a Ga vacancy near the interface of pseudomorphic Al0.5Ga0.5N on GaN(0001) (1.0 Å into the GaN from interface 1, the Ga face, (0001), of GaN against Al0.5Ga0.5N, at a site bonded to 4 N) was studied in HSE06 (remark: one site in one model; this method missed its lab check), where its vertical charge transition level above the GaN VBM (charge -1 → -2) equals 2.42 eV, its E_rel (q: -1 → -2, after the vertical transition) equals 0.61 eV, its vertical charge transition level above the GaN VBM (charge -2 → -1) equals 1.27 eV, its E_rel (q: -2 → -1, after the vertical transition) equals 0.54 eV and its mass-weighted distortion ΔQ (-1/-2) equals 1.8 amu^½ Å.